Calculated properties

Sc2TiNbO7 in Cm was studied in HSE06 (remark: doubtful: a missing or small moment may come from starting with too little spin, or none), where its electronic density of states near the Fermi level (within about 0.4 eV) equals 0.147 states/eV per atom.

Within HSE06, tetragonal MoRh2Cu in No. 139 is found to have an electronic density of states near the Fermi level (within about 0.4 eV) of 0.397 states/eV per atom and a highest Gamma-point phonon wavenumber of the calculated cell of 256.1 cm-1.